Computed values

We ran transition-state theory on ωB97M-V//r2SCAN+rVV10 on ZrCl4 adsorbed on amorphous SiO2 with 4.1×10¹⁴ OH/cm² (1.45 nm² cell) (remark: not checked against measurements; one patch of a glass that a learned potential made; the slab has a lower form) and found that its k_B T² d ln k_des/dT for molecular desorption at 250 °C is 1.31 eV, its decadic logarithm of the molecular desorption rate constant in s⁻¹ at 150 °C is 1.7, its decadic logarithm of the molecular desorption rate constant in s⁻¹ at 250 °C is 4.8, its decadic logarithm of the molecular desorption rate constant in s⁻¹ at 350 °C is 6.8 and its decadic logarithm of the molecular desorption rate constant in s⁻¹ at 450 °C is 8.2.

We ran transition-state theory on optB88-vdW//r2SCAN+rVV10 on bis(tert-butylimido)bis(dimethylamido)molybdenum adsorbed on a full inhibitor layer of butanethiol (bound by BuSH → C4H9* + S* + ½ H2; 2.7 per nm²) on bare W(110) (1.48 nm² cell) (remark: not checked against measurements; the inhibitors move aside, over an unknown barrier; with estimated vibrations) and found that its k_B T² d ln k_des/dT for molecular desorption at 250 °C is 1.01 eV, its decadic logarithm of the molecular desorption rate constant in s⁻¹ at 150 °C is 7.6, its decadic logarithm of the molecular desorption rate constant in s⁻¹ at 250 °C is 9.9 and its decadic logarithm of the molecular desorption rate constant in s⁻¹ at 350 °C is 11.5.

We ran transition-state theory on optB88-vdW//r2SCAN+rVV10 on tricarbonyl(1,3-cyclohexadiene)ruthenium adsorbed on a full inhibitor layer of acetylacetone (enol) (bound by Hacac → C5H7O2* + ½ H2; 2.5 per nm²) on clean Ru(0001) (1.57 nm² cell) (remark: not checked against measurements; with estimated vibrations) and found that its k_B T² d ln k_des/dT for molecular desorption at 250 °C is 0.79 eV, its decadic logarithm of the molecular desorption rate constant in s⁻¹ at 150 °C is 8.6, its decadic logarithm of the molecular desorption rate constant in s⁻¹ at 250 °C is 10.4 and its decadic logarithm of the molecular desorption rate constant in s⁻¹ at 350 °C is 11.6.

We ran transition-state theory on optB88-vdW//r2SCAN+rVV10 on C6H6 adsorbed on amorphous Al2O3 with 7.2×10¹⁴ OH/cm² (1.11 nm² cell) (remark: not checked against measurements; includes a surface proton's move; one patch of a glass that a learned potential made; the slab has a lower form) and found that its k_B T² d ln k_des/dT for molecular desorption at 250 °C is 0.63 eV, its decadic logarithm of the molecular desorption rate constant in s⁻¹ at 150 °C is 7.6, its decadic logarithm of the molecular desorption rate constant in s⁻¹ at 250 °C is 9.1, its decadic logarithm of the molecular desorption rate constant in s⁻¹ at 350 °C is 10.0 and its decadic logarithm of the molecular desorption rate constant in s⁻¹ at 450 °C is 10.7.

We ran transition-state theory on ωB97M-V//r2SCAN+rVV10 on trichloro(cyclopentadienyl)hafnium adsorbed on amorphous Si3N4 with 4.3 NH2 and 4.3 NH per nm² (1.16 nm² cell) (remark: not checked against measurements; one patch of a glass that a learned potential made; the slab has a lower form) and found that its k_B T² d ln k_des/dT for molecular desorption at 250 °C is 1.51 eV, its decadic logarithm of the molecular desorption rate constant in s⁻¹ at 150 °C is 1.7, its decadic logarithm of the molecular desorption rate constant in s⁻¹ at 250 °C is 5.2, its decadic logarithm of the molecular desorption rate constant in s⁻¹ at 350 °C is 7.5 and its decadic logarithm of the molecular desorption rate constant in s⁻¹ at 450 °C is 9.1.